First-principles data

r2SCAN gives trigonal Cd3S2Se(11-20) surface [P-3m1, no. 164] (5.8 Å film) a work function Φ of 4.98 eV.
SevenNet-l3i5 (machine-learned potential) gives the O_i^× defect in monoclinic GeSi3O8 [C2, no. 5] (24-atom cell, from the pure elements) a formation enthalpy of 2.00 eV.